{"compound": "monoclinic Rb3Y2PuO6", "space_group": "C2/m", "method": "r2SCAN+U", "distance to the convex hull [meV atom⁻¹]": 0.0, "mass per unit volume [g/cm^3]": 6.09}
{"compound": "orthorhombic BaSrAuSi3", "space_group": "Fmmm", "method": "r2SCAN", "nearest-neighbour Si–Si distance [Å]": 2.35, "first-neighbor distance r(Au–Si) [Å]": 2.47, "first-neighbor distance r(Sr–Si) [Å]": 3.37, "first-neighbor distance r(Ba–Au) [Å]": 3.45}
{"compound": "orthorhombic WTe2I", "space_group": "Pmmn", "method": "r2SCAN+rVV10", "intraband plasma frequency [eV]": 3.76, "square root of the mean-square Fermi velocity [×10⁵ m/s]": 6.59, "ρ0λ product [×10⁻¹⁶ Ω m²]": 29.7, "ωp,min [eV]": 0.59, "maximum plasma frequency [eV]": 5.59, "ρλ product along the best axis [×10⁻¹⁶ Ω m²]": 16.5}
{"compound": "Rh3AgIn4", "space_group": "R-3m", "method": "r2SCAN", "volume per atom [Å³/atom]": 17}